Simulation summary

Crystal & Symmetry & Method & Volume [Å³/atom] \\
\hline
BaAl2 & P6/mmm, no. 191 & r2SCAN & 31.7 \\
LaRuSi3 & I4mm, no. 107 & r2SCAN & 18.1 \\